Calculated properties

Formula; Symmetry; Method; Result; experiment
SrZnAsO; P-3m1; DFT (r2SCAN); "band gap's slope at 300 K (by thermal expansion) -0.05 meV/K; band gap's zero point shift (by thermal expansion) -6 meV; band gap's shift at 300 K (by thermal expansion) -16 meV"; -
arsenopyrite-type RhP2; P2_1/c; DFT (r2SCAN); "band gap's slope at 300 K (by thermal expansion) 0.00 meV/K; band gap's zero point shift (by thermal expansion) 3 meV; band gap's shift at 300 K (by thermal expansion) 2 meV"; -
wurtzite CdS; P63mc; DFT (r2SCAN); "band gap's slope at 300 K (by vibrations at a fixed lattice) -0.49 meV/K; band gap's zero point shift (by vibrations at a fixed lattice) -87 meV; band gap's shift at 300 K (by vibrations at a fixed lattice) -197 meV"; -
CaMg5S6; C2/m; DFT (r2SCAN); "band gap's slope at 300 K (by thermal expansion) -0.17 meV/K; band gap's zero point shift (by thermal expansion) -27 meV; band gap's shift at 300 K (by thermal expansion) -59 meV"; -
powellite (CaMoO4); -; DFT (r2SCAN); "band gap's slope at 300 K (by vibrations at a fixed lattice) -0.90 meV/K; band gap's zero point shift (by vibrations at a fixed lattice) -636 meV; band gap's shift at 300 K (by vibrations at a fixed lattice) -777 meV"; -
ordered CdTe0.5Se0.5; P-4m2; DFT (r2SCAN); "band gap's slope at 300 K (by vibrations at a fixed lattice) -0.29 meV/K; band gap's zero point shift (by vibrations at a fixed lattice) -39 meV; band gap's shift at 300 K (by vibrations at a fixed lattice) -109 meV"; -
Ba5Nb4O15; P-3m1; DFT (r2SCAN); "band gap's slope at 300 K -0.53 meV/K; band gap's zero point shift -527 meV; band gap's shift at 300 K -599 meV; band gap's change from 0 to 300 K -72 meV; mean electronic permittivity 4.60"; -
wurtz-stannite Cu2MgSiS4; -; DFT (r2SCAN); "band gap's slope at 300 K (by thermal expansion) -0.15 meV/K; band gap's zero point shift (by thermal expansion) -38 meV; band gap's shift at 300 K (by thermal expansion) -62 meV"; -
ordered CuGaTe1.5Se0.5; C2; DFT (r2SCAN); "band gap's slope at 300 K -0.26 meV/K; band gap's zero point shift -39 meV; band gap's shift at 300 K -92 meV; band gap's change from 0 to 300 K -53 meV; mean electronic permittivity 11.20"; -
Cu2BeSnS4; I-42m; DFT (r2SCAN); "band gap's slope at 300 K (by thermal expansion) -0.04 meV/K; band gap's zero point shift (by thermal expansion) -17 meV; band gap's shift at 300 K (by thermal expansion) -21 meV"; -
NiAs-type BaO; P63/mmc; DFT (r2SCAN); "band gap's slope at 300 K (by thermal expansion) -0.04 meV/K; band gap's zero point shift (by thermal expansion) -5 meV; band gap's shift at 300 K (by thermal expansion) -13 meV"; -
ordered Mg0.25Cd0.75Te; P-43m; DFT (r2SCAN); "band gap's slope at 300 K -0.44 meV/K; band gap's zero point shift -59 meV; band gap's shift at 300 K -162 meV; band gap's change from 0 to 300 K -103 meV; mean electronic permittivity 6.70"; -
ordered CdTe0.875Se0.125; F-43m; DFT (r2SCAN); "band gap's slope at 300 K (by vibrations at a fixed lattice) -0.26 meV/K; band gap's zero point shift (by vibrations at a fixed lattice) -40 meV; band gap's shift at 300 K (by vibrations at a fixed lattice) -104 meV"; -
LiSr3TaO6; R-3c; DFT (r2SCAN); "band gap's slope at 300 K (by vibrations at a fixed lattice) -0.70 meV/K; band gap's zero point shift (by vibrations at a fixed lattice) -559 meV; band gap's shift at 300 K (by vibrations at a fixed lattice) -665 meV"; -
α-quartz SiO2; P3221; DFT (r2SCAN); "band gap's slope at 300 K -0.78 meV/K; band gap's zero point shift -744 meV; band gap's shift at 300 K -870 meV; band gap's change from 0 to 300 K -126 meV; mean electronic permittivity 2.40"; electronic permittivity 2.4 (α-quartz)
wurtzite ZnTe; P63mc; DFT (r2SCAN); "band gap's slope at 300 K -0.50 meV/K; band gap's zero point shift -59 meV; band gap's shift at 300 K -175 meV; band gap's change from 0 to 300 K -116 meV; mean electronic permittivity 7.60"; ZnTe (cubic, F-43m): electronic permittivity 7.3 (300 K)